DFT results

GGA-PBEsol run on Mg3Cd3S4Se2 (P3m1, no. 156), biaxially strained by +1.5% in the (0001) plane finished: computed lowest direct band-gap energy E_dir = 1.369 eV
GGA-PBEsol run on Nb3Co4Ge2Si2 (Immm, no. 71) finished: Debye temperature derived from elastic moduli = 525.9 K
rVV10 run on C3H5AuFAs (P21/m, no. 11) finished: lowest zone-centre optic mode frequency (negative when imaginary) = -165.2 cm^-1
r²SCAN run on Ti4CO2N (P4/mmm) finished: cell length a = 3.021 Å, c-axis lattice parameter = 17.10 Å, crystallographic density Dx = 5.307 g/cm3, average nearest-neighbor distance = 2.127 Å
EAM (force field) run on Fe9Mo3Co2 (Amm2, no. 38), at p = 10 GPa finished: cell volume per atom = 11.8 Å³/atom
r2SCAN+rVV10 run on HfPtSnS6 (Cm) finished: computed lowest direct band-gap energy E_dir = 1.632 eV
MACE-MPA-0 (machine-learned potential) run on NaLaSn2O6 (P4/mmm, no. 123) finished: single-crystal elastic constant C44 = 61.92 GPa, Poisson's ratio (Voigt–Reuss–Hill average) = 0.290, vL (polycrystal) = 6.471 km/s, polycrystalline transverse sound velocity = 3.522 km/s, Debye temperature derived from elastic moduli = 490.1 K
HSE run on W3Ru3AgAl (Pmm2, no. 25) finished: computed energy gap = 0.00 eV
r2SCAN+D3(BJ) run on selenium (Cmme, no. 67), at p = 3 GPa finished: longest center-to-vertex distance in the Se coordination polyhedron = 2.151 Å, volume strain εV = -13.21 %
HSE12+SOC run on Y2TaMoCSi2 (Cm, no. 8) finished: cell volume per atom = 17.9 Å³/atom
r²SCAN run on Ru2VO6 (Cmmm, no. 65) finished: crystallographic density Dx = 6.348 g/cm3, average nearest-neighbor distance = 1.895 Å, cell length a = 6.551 Å, unit-cell parameter b = 6.588 Å, c-axis lattice parameter = 8.464 Å
PBEsol+D3(BJ) run on CsRbH2 (P4/mmm, no. 123) finished: Debye temperature derived from elastic moduli = 214.4 K
rev-vdW-DF2 run on MoSn3Te8 (P3m1, no. 156) finished: cell volume per atom = 30.4 Å³/atom
GGA-PBEsol run on BaIrSiO6 (P312, no. 149) (remark: doubtful) finished: cell volume per atom = 13.8 Å³/atom
PET-OMat-S+D3(BJ) (machine-learned potential) run on AlS2 (P-1, no. 2), using the GaS2 cell parameters (remark: doubtful: it relaxed to a cell whose proportions differ from the given one's by over 8%) finished: bulk modulus K = 21 GPa
PET-OMAD-S (machine-learned potential) run on Ag6InSn (P-6m2) finished: lowest zone-centre optic mode frequency (negative when imaginary) = 54.75 cm^-1